We ran DFT-HSE06 on Hf on Al's site next to Zr on Al's site in wurtzite AlN [P63mc] (charge +1, spin 1/2, about C1 symmetry, nucleus: Al with 4 N at 1.87 to 1.91 Å, 3.09 Å from the atom with the most spin) (remark: the isotropic part lacks core polarization) and found that its principal ²⁷Al hyperfine coupling of smallest magnitude is 0.35 MHz, its principal ²⁷Al hyperfine coupling of second-largest magnitude is -9.64 MHz and its ²⁷Al principal hyperfine constant Aii (largest in magnitude) is -9.73 MHz.